DFT results

Sn$_4$C$_2$AsSe [P-6m2] | r2SCAN meta-GGA | average DOS within approximately ±0.2 eV of the Fermi level: 0.220 states/eV per atom
AuAlB$_4$ [P6/mmm], at 12 GPa | r2SCAN meta-GGA | average DOS within approximately ±0.2 eV of the Fermi level: 0.121 states/eV per atom
Al$_2$Ga$_2$N$_3$P [R3m], +0.5% biaxial strain in the (0001) plane | GGA-PBEsol | average DOS within approximately ±0.2 eV of the Fermi level: 0.108 states/eV per atom | E(ε) − E(0): 0.397 meV per atom | mean in-plane normal stress in the tension-positive convention: 1.196 GPa
Hf$_3$S$_2$Se$_2$Te$_2$ [P3m1], +1.8% shear strain between [1-100] and [0001] | v2-sregTM | average DOS within approximately ±0.2 eV of the Fermi level: 0.199 states/eV per atom